Simulation summary

Within r²SCAN, VFePt2 (P4/mmm) is found to have a N(E<sub>F</sub>) with SOC of 0.56 per eV per atom and a SOC-corrected cohesive energy of 5.37 eV atom⁻¹.
Within r²SCAN+rVV10, BiP (No. 12) is found to have a N(E<sub>F</sub>) with SOC of 0.31 per eV per atom.
LaIrGeN (No. 129) was studied in r²SCAN, where its N(E<sub>F</sub>) with SOC equals 0.28 per eV per atom.
Within r²SCAN, HfNi<sub>2</sub>ZnAl<sub>4</sub> (No. 139) is found to have a N(E<sub>F</sub>) with SOC of 0.38 per eV per atom and a SOC-corrected cohesive energy of 4.40 eV atom⁻¹.
Pd<sub>4</sub>SnGe<sub>3</sub> (No. 6) was studied in r²SCAN, where its N(E<sub>F</sub>) with SOC equals 0.27 per eV per atom.
Ca<sub>3</sub>Pt<sub>5</sub>Al<sub>6</sub> (No. 59) was studied in r²SCAN, where its N(E<sub>F</sub>) with SOC equals 0.41 per eV per atom and its SOC-corrected cohesive energy equals 4.85 eV atom⁻¹.
Within r²SCAN, PaCo<sub>2</sub>Ni (No. 123) is found to have a N(E<sub>F</sub>) with SOC of 0.58 per eV per atom.
Fe<sub>2</sub>PdPt (No. 65) was studied in r²SCAN, where its N(E<sub>F</sub>) with SOC equals 0.60 per eV per atom.
Within r²SCAN, Pd<sub>2</sub>Pt<sub>5</sub>Zn<sub>2</sub> (No. 12) is found to have a N(E<sub>F</sub>) with SOC of 0.84 per eV per atom.
Within r²SCAN, Ca2PtGa6 (P-3m1) is found to have a N(E<sub>F</sub>) with SOC of 0.37 per eV per atom.
Within r²SCAN, Pu<sub>2</sub>RhCu<sub>3</sub> (No. 166) is found to have a N(E<sub>F</sub>) with SOC of 1.02 per eV per atom.
Within r²SCAN+rVV10, Ba4AuI2Cl (P2/m) is found to have a N(E<sub>F</sub>) with SOC of 0.76 per eV per atom.